Simulation summary

[ωB97M-V//PBE0-D3(BJ)] gas-phase reaction V(OtBu)4 + NH3 → V(NH2)(OtBu)3 + tBuOH (remark: not checked against measurements; the barrier from the reactants' complex may be much higher): one-step activation enthalpy at 298 K relative to the separated reactants = 82.7 kJ/mol, Gibbs free energy of activation at 298 K and 1 bar (one step, relative to separated reactants) = 130 kJ/mol, Gibbs free energy of activation at 500 K and 1 bar (one step, relative to separated reactants) = 162 kJ/mol, Gibbs free energy of activation at 700 K and 1 bar (one step, relative to separated reactants) = 192 kJ/mol
[PBE0-D3(BJ)//ωB97X-D3(BJ)] the gas-phase silylation Ru(Me-amd)2(CO)2 + Si2H6 → Ru(Me-amd)(SiH3)(CO)2 + SiH3N(C(CH3)(NCH3))(CH3), Me-amd: N,N'-dimethylacetamidinate (remark: not checked against measurements): 298 K activation enthalpy for the singlet channel measured from the separated-reactant asymptote = 96.8 kJ/mol
[r²SCAN-D4//ωB97X-D3(BJ)] the gas-phase oxidative addition Co(CH2CHCH2)(CO)2 + H2O → CoH(CH2CHCH2)(OH)(CO)2 (remark: the same calculation in ωB97M-V missed its lab check on activation energies): 298 K activation enthalpy for the singlet channel measured from the separated-reactant asymptote = 123.8 kJ/mol
[r²SCAN-D4//PBE0-D3(BJ)] gas-phase reaction Si(iBu)(NMe2)3 → SiH(NMe2)3 + Me2C=CH2 (remark: not checked against measurements): one-step enthalpy of the transition state relative to the reactants at 298 K = 293.4 kJ/mol